First-principles data

According to r²SCAN+rVV10, tetragonal lithium silver gallium telluride LiAgGa2Te4 (space group I-4) has a bulk modulus K of 39 GPa.

At the the study of a defect in HSE06 (with r²SCAN's lattice and size correction) level, a substitutional lithium impurity at the niobium site in R-niobia shows a defect acceptor ionization energy E_A − E_V calculated with HSE06 of 1.24 eV.

At the r²SCAN+rVV10 level, tetragonal rubidium copper oxide RbCuO (space group I4/mmm) shows a magnetic moment per atom of 0.0 μB per atom.

According to DFT-r2SCAN, tetragonal cobalt aluminum silicide Co4Al3Si (space group P4/mmm) has a r.m.s. velocity on the Fermi surface of 5.37 10⁵ m/s, a plasma frequency along the a axis of 4.40 eV, a plasma frequency ω_p along b of 4.40 eV and a plasma frequency ω_p along c of 4.59 eV.

At the DFT-r2SCAN level, hexagonal cobalt aluminum silicide CoAl6Si2 (space group P-62m) shows a bulk modulus K of 104 GPa.

According to DFT-r2SCAN, cubic PrY31Ag32 intermetallic (space group Im-3m) has a bulk modulus K of 72 GPa.

According to DFT-r2SCAN, BaAuO2 (space group C2/m) has a formation energy from the elements of -1.6 eV atom⁻¹.

At the DFT-r2SCAN level, tetragonal CaTlBi2 intermetallic (space group P4/mmm) shows a crystal density of 9.04 g/cm3, a formation energy ΔE_cp relative to the most competing phases of 38 meV/atom, a crystal binding energy relative to isolated atoms of 2.62 eV atom⁻¹ and a D(E_F) of 0.36 per eV per atom.

At the DFT-r2SCAN level, triclinic actinium nitride Ac4N7 (space group P-1) shows a formation energy from the elements of -1.0 eV atom⁻¹.

According to DFT-r2SCAN, Mg4Ag5In (space group P4/mmm) has a shear modulus G of 27 GPa and an elastic modulus of 73 GPa.

According to derived from HSE06, and from the study of self-trapping (r²SCAN, with the carrier's self-interaction removed), with any spin-orbit correction, monoclinic K2Ti4O9 (potassium tetratitanate) (space group C2/m) has a calculated energy gap, corrected for any spin-orbit coupling, minus the depth of the self-trapped hole (STH) state measured from the VBM of 2.60 eV.

At the DFT-r2SCAN level, trigonal InAsSe (space group P3m1) shows a magnetic moment per atom of 0.0 μB per atom.

At the r²SCAN, from the Fermi surface level, orthorhombic U2Co3Al9 intermetallic (space group Cmcm) shows an average Drude plasma frequency of 0.92 eV.

According to DD-r²SCANH, orthorhombic calcium oxide CaO3 (space group Aea2) has a calculated E_gap of 6.8 eV.

At the DFT-r2SCAN level, the (123) surface of Ti6Mn5Al (space group Immm) shows a work function φ of 4.3 eV.

At the DFT-r2SCAN level, the (015) surface of V5AlC2 (space group Immm) shows a work function φ of 3.8 eV.